First-principles data

NiO₂ (nickel oxide), Cl_O defect in a sheet, 1 out of 24 by HLE17 -> total spin magnetic moment of the cell 1 μB, maximum spin magnetic moment on a single atom 0.261 μB
Cr-W compound Cr₃W (space group C2/m) by SevenNet-l3i5 (machine-learned potential) -> volume per atom 12.7 Å³ per atom
Ca-Ti-Ga compound CaTi₂Ga₄ (space group I4/mmm) by LDA -> electronic density of states near the Fermi level (within about 0.2 eV) 0.852 states/eV per atom
TaMnFeSn (space group F-43m), (110) surface, 8.6 Å film by HSE06 -> vacuum work function 4.49 eV
Ba-Zn-Ag-Pb compound Ba₂ZnAgPb₂ (space group C2/m) by PBEsol -> theoretical Eg 0.00 eV
ZnSiO₃ (space group Ibam), Mo_Si defect, 1 out of 8 by DD-RSH-CAM -> theoretical energy gap between occupied and unoccupied states 5.562 eV, total spin magnetic moment of the cell 2 μB, maximum spin magnetic moment on a single atom 1.135 μB
Hf₃ZrSe₈ (hafnium zirconium selenide) (space group P1) by r2SCAN -> density ρ 7.599 g/cm3, mean nearest-neighbour distance 2.642 Å, lattice constant a 6.371 Å, unit cell dimension b 6.461 Å, c lattice constant 6.680 Å, mean nearest-neighbour (NN) distance of zirconium for a coordination number of 7 2.764 Å
Bi2OSF2 (space group Pmc21), (110) surface, 6.9 Å film by HSE06 -> theoretical direct gap Eg,dir 3.518 eV
CsBr3 (space group R-3m) by HISS+SOC -> theoretical direct gap Eg,dir 3.841 eV
Cu₂MoSe₄ (copper molybdenum selenide) (space group I4̄2m), 2D slab, 2 ML by optPBE-vdW -> average electron effective mass 0.98 mₑ
Hf₄ZnN₂S (space group P6̄m2) by HSE03 -> electronic density of states near the Fermi level (within about 0.4 eV) 0.260 states/eV per atom
V₃SiC (space group Cmcm), (110) face, slab thickness = 5.8 Å by HSE06 -> vacuum work function 3.57 eV